Compound, Symmetry, Case, Method, Remark, Result
(100)-oriented ordered Sn₀.₈Ge₀.₂Te surface, I4, 14.7-Å-thick slab, LDA, doubtful: it includes the strain energy of another functional's geometry, surface energy 0.36 J/m^2
Cr3 Mo4, P6/mmm, -, HSE06, -, DOS within ~0.4 eV of EF 0.653 states/eV per atom
(110)-oriented Sb1 U1 surface, Pm3̄m, 7.8-Å-thick slab, rVV10, -, magnetization M 1.55 μB/atom
InSe3, P1, "sheet, 2 layers", rVV10, -, calculated band gap Eg 0.39 eV
Ga1 Mg1 Zn1, C2/m, "neutral Ga vacancy, vs. pure elements, 24 atoms/cell", PBEsol, doubtful: a label or description may not fit the structure that was computed, defect formation energy 0.50 eV
Nb1 Se2, P6₃/mmc, "Re incorporated on the Nb sublattice (site 1 of 2), 1 out of 12", optB88-vdW, doubtful: a reported test of magnetic order or of stability may not show what is said of it, DOS within ~0.4 eV of EF 0.591 states/eV per atom
Ba1 O6 Pd1 Sb1, P312, -, BLYP, doubtful: it includes the strain energy of another functional's geometry, E_form -1.40 eV per atom
MgZn7SSe7, Cm, "neutral Mg interstitial, 32-atom cell, from the pure elements", HSE06, doubtful: it includes the strain energy of another functional's geometry, defect formation energy 2.38 eV
RhNi2Te6, P-31m, -, r²SCAN, -, E_form -0.31 eV per atom
(110)-oriented Ag1 Br4 Cs5 surface, I4/mmm, 14.5-Å-thick slab, PBEsol, -, ionization potential (IP) 3.64 eV
diaboleite (H₄Pb₂CuO₄Cl₂), -, -, r²SCAN, -, calculated maximum gap around the Fermi energy 0.950 eV; calculated gap between the highest occupied and lowest unoccupied levels 0.950 eV
As1 Ga1 In2 P2, Pm, "neutral P vacancy (site 2 of 4), vs. pure elements, 24 atoms/cell", LDA, doubtful: it includes the strain energy of another functional's geometry, defect formation energy 2.60 eV
(100)-oriented Au1 Ba1 Mg1 surface, P4/nmm, 13.4-Å-thick slab, r²SCAN+SOC, -, surface energy 0.65 J/m^2
BaNiAuP, P4/nmm, "(100) surface, 5.8 Å film", HSE06, doubtful: it includes the strain energy of another functional's geometry, surface energy 0.76 J/m^2
In3Ag5, Amm2, -, r²SCAN, -, average bond length from In to its 12 closest atoms 3.022 Å
(100)-oriented N5 Sc4 Y1 surface, I4/m, 14.4-Å-thick slab, PBEsol, -, ionization potential (IP) 3.50 eV
Be2 S1 Se4 Zn3, I4̄m2, "neutral Zn antisite on the S site, supercell size: 50 atoms", r²SCAN+rVV10, -, total spin magnetic moment of the cell 2 μ_B; maximum local spin moment 0.213 μ_B
Fe5 Pt3, Cmmm, "neutral Fe vacancy (site 3 of 3), Pt-rich limit, 32-atom supercell", OFR2, doubtful: it includes the strain energy of another functional's geometry, defect formation energy 1.40 eV
Al3 As5 B2, Imm2, -, PET-OMat-S+D3(BJ) (machine-learned potential), -, K0 90 GPa
(001)-oriented Cu2 O1 Ti3 surface, P4₁32, 8.3-Å-thick slab, r²SCAN+rVV10, -, DOS within ~0.2 eV of EF 0.936 states/eV per atom
(100)-oriented Ce1 Rh2 Sn2 surface, P4/nmm, 4.4-Å-thick slab, mBEEF, doubtful: it includes the strain energy of another functional's geometry, surface energy 0.92 J/m^2
(100)-oriented Co1 Ni4 Pd3 surface, I4/mmm, 7.4-Å-thick slab, HISS, "doubtful: the cells may be in different spin or electronic states, so their differences needn't come from the stated change", DOS within ~0.2 eV of EF 0.244 states/eV per atom; spin polarization near the Fermi level -9.77 %; maximum local spin moment 1.950 μ_B
ordered Sn₀.₁₂₅Ge₀.₃₁₂₅Si₀.₅₆₂₅, P1, "neutral Si vacancy (site 2 of 9), supercell size: 32 atoms", r²SCAN, -, mean outward relaxation of the nearest neighbours around the defect -0.402 Å; maximum host-atom displacement Δr_max 1.564 Å
Al1 C1 Ti3, R3̄m, "Pd incorporated on the Al sublattice, 1 out of 7", PET-OMat-S (machine-learned potential), -, substitutional energy 0.16 eV